Calculated properties

Within PBE+D3(BJ), TaPtS2Se2 (space group P-3m1) (-0.5% biaxial strain in the (0001) plane) is found to have a volume of 20 Å³ per atom. Within EAM (force field), Au2PdAg (space group F-43m) (remark: without LO-TO splitting) is found to have a highest-frequency Γ mode without LO–TO splitting of 152 1/cm. Sn4SSeTe2 (space group P2/m, no. 10) ((001) plane strained biaxially by -1.5%) was studied in rev-vdW-DF2, where its volume equals 30 Å³ per atom. TiVO4 (space group Cmmm, no. 65) ((100) plane strained biaxially by +0.8%) was studied in MACE-MPA-0 (machine-learned potential), where its volume equals 11 Å³ per atom. NaCaCoF6 (space group C2/c, no. 15) was studied in PBE+U, where its largest single-site spin moment (m_max) equals 3.270 Bohr magnetons. Within PET-MAD-S 1.6 (machine-learned potential), monoclinic LiVO3 (space group C2/c, no. 15) (+1.5% uniaxial deformation along [001]) is found to have a volume of 12 Å³ per atom. Within SevenNet-l3i5 (machine-learned potential), Sn2GeSiO8 (space group Pm) is found to have a ΔHf of -1.8 eV per atom. Within DFT (PBEsol), PdNi3Si4 (space group Pm, no. 6) (-1.2% uniaxial deformation along [001]) is found to have a distance from palladium to the furthest atom in its first coordination sphere of 2.730 Å and a mean transverse normal strain of 0.391 %.